First-principles data

## CuSn, film, in (10$\bar{1}$0) orientation,, approximately 11 Å thick
PBEsol results
remark: doubtful
N(E) within ~0.2 eV of E$_F$: 0.468 states/eV per atom

## CdPbSSe in R3m, no. 160
r2SCAN+rVV10 results
theoretical width of the largest electronic gap close to E$_F$: 0.980 eV
theoretical E$_{gap}$ (HOMO-LUMO): 0.980 eV

## Zr$_2$Ge$_2$PCl in P4mm, no. 99, neutral Cl on the Ge site, relative to the pure elements, supercell of 24 atoms
PET-MAD-S 1.6 (machine-learned potential) results
defect formation enthalpy ΔH$_f$: 1.03 eV

## Fe$_2$SeO$_6$ in P4$_2$/mnm, no. 136
SevenNet-0 (machine-learned potential) results
remark: not the ground state
bulk elastic modulus: 164 GPa

## ordered Mg$_{0.75}$Zn$_{0.25}$O in Pm, no. 6, neutral O-site vacancy (site 3 of 4), cell size N$_{atoms}$ = 32
PBEsol results
theoretical width of the largest electronic gap close to E$_F$: 1.800 eV
theoretical E$_{gap}$ (HOMO-LUMO): 1.800 eV

## ordered Sc$_{0.75}$Al$_{0.25}$N (010) in C2/m, no. 12, d$_{slab}$ = 4.6 Å
HSE03 results
electron affinity (EA): 2.78 eV

## BiSb$_5$Se$_2$Te$_7$ in Cm, no. 8
rev-vdW-DF2 results
formation energy from the elements: -0.17 eV atom⁻¹

## Li2HfWO6 in R3
PBEsol results
theoretical width of the largest electronic gap close to E$_F$: 3.060 eV
theoretical E$_{gap}$ (HOMO-LUMO): 3.060 eV

## ZrSi3O8 in P3
PBEsol results
lattice parameter a: 5.304 Å
lattice constant c: 9.150 Å

## M'-TaYO$_4$ in P2/c, no. 13, N on the O site (4-fold site), with 6.25% nitrogen
PBE results
lattice parameter a: 5.115 Å
b: 5.532 Å
lattice constant c: 5.397 Å
average distance from the dopant site to its nearest neighbor: 2.006 Å
change in average atomic volume: 0.492 %

## InAlO3 in C2/m
WC results
remark: doubtful
hole effective mass (harmonic mean over directions): 4.073 m0

## RhLaSi$_3$ (100) in I4mm, no. 107, d$_{slab}$ = 6.4 Å
PBEsol results
remark: doubtful
N(E) within ~0.2 eV of E$_F$: 0.437 states/eV per atom

## Cu$_2$BaAs$_2$ (101) in I4/mmm, no. 139, d$_{slab}$ = 7.9 Å
PBE+D3(BJ) results
theoretical E$_{gap}$: 0.00 eV

## ordered Ge$_{0.5}$Si$_{2.5}$N$_4$ in I$\bar{4}$, no. 82, neutral Ge on the Si site (site 2 of 2), cell size N$_{atoms}$ = 28
GFN1-xTB (tight binding) results
theoretical width of the largest electronic gap close to E$_F$: 3.684 eV
theoretical E$_{gap}$ (HOMO-LUMO): 3.684 eV

## O3-type NaCrS2 in R-3m, P substituting for S, 1 in 14
r2SCAN results
net spin magnetic moment per cell: 20 μ_B
largest local spin magnetic moment μ$_{spin}$: 2.812 μ_B

## Cs2AgGaF6 in Fm-3m, (110) surface, 6.4 Å film
PBE+D3 results
ionisation energy: 6.36 eV

## Ta$_2$RuFePb$_4$O$_{12}$ in I4/mmm, no. 139
AM05 results
remark: doubtful: it includes the strain energy of another functional's geometry
excess enthalpy over a mechanical mixture of P4/mmm Pb$_2$FeTaO$_6$ and P4/mmm Pb$_2$RuTaO$_6$: -19.26 meV/atom

## TiRbCsF$_6$ in P3m1, no. 156
PET-MAD-S 1.6+D3(BJ) (machine-learned potential) results
lowest q = 0 optical phonon frequency ν$_{opt}$ (minus sign if imaginary): 62.24 cm-1

## lime (CaO), (001) face, d$_{slab}$ = 14.3 Å
PBEsol results
γ$_{surf}$: 0.72 J m-2
measured: CaO (Fm-3m): mean surface energy 1.31 J/m² (heat of solution)

## Ga2NP in R3m
PBEsol results
lattice parameter a: 3.510 Å
lattice constant c: 17.48 Å

## AgLi$_2$Cl$_3$ (010) in Immm, no. 71, d$_{slab}$ = 10.5 Å
PBE results
electron affinity (EA): 2.63 eV

## Al$_3$Ga$_4$As$_7$ in R3m, no. 160, neutral Ga-site vacancy (site 3 of 4), relative to the pure elements, supercell of 56 atoms
LDA results
remark: doubtful: it includes the strain energy of another functional's geometry
defect formation enthalpy ΔH$_f$: 3.43 eV

## Al$_2$Cu$_3$Ni$_3$ in P$\bar{4}$m2, no. 115
r2SCAN results
N(E) within ~0.4 eV of E$_F$: 0.358 states/eV per atom

## TiO$_2$(B) in C2/m, no. 12, (001) face, d$_{slab}$ = 12.5 Å
PBEsol results
theoretical E$_{gap}$: 2.55 eV
measured: TiO2 (TiO2 (B), C2/m): band gap 3.0 eV (n-type)